DFT results

PBE+D3(BJ) gives GaInSSe [No. 160] a computed Eg of 0.53 eV.
DFT (PBE) gives the (100) surface of Ni2PI [Pmn21] (7.0 Å film) a computed Eg of 0.00 eV.
HSE06@PBE predicts that Cs2PbCdBr2Cl4 [P4/mmm] has a computed Eg of 2.72 eV.
HSE06 hybrid DFT gives a nanosheet of GeBiSbTe4 [No. 160] (1L) a computed Eg of 0.49 eV. Experimentally, bulk GeBiSbTe4 (trigonal, R-3m) has a band gap of 0.2 eV.
r2SCAN meta-GGA predicts that the (1 1 0) surface of alpha-copper indium diselenide (film thickness 8.1 Å) has a computed Eg of 0.90 eV. Experimentally, bulk CuInSe2 (chalcopyrite, I-42d) has a band gap of 1.02 eV (approximate).
DFT (PBEsol) predicts that MgZn2SeTe2 [Imm2] has a computed Eg of 1.16 eV.
HSE03 gives the (11-20) surface of GaIn2P2As [No. 156] (film thickness 8.2 Å) a computed Eg of 1.67 eV.
PBE+D3(BJ) gives a nanosheet of ScSbSeTe2 [No. 160] (1L) a computed Eg of 0.85 eV.